[DFT (PBEsol)] CuH4Sr (I4/mcm): density of states within about 0.4 eV of the Fermi energy = 0.302 states/eV per atom
[hybrid DFT (HSE06)] Pt2SSe (P-4m2): minimum optical phonon frequency ω_min at the Γ point (imaginary modes negative) = 103.7 cm-1
[rVV10] AlSiTe3 (C2/m), using the InSiTe3 cell parameters (remark: without LO-TO splitting): highest optical phonon frequency at Γ = 458 cm-1
[hybrid DFT (HSE06)] Rb2Ag2SeTe (P-6m2): theoretical E_gap = 0.70 eV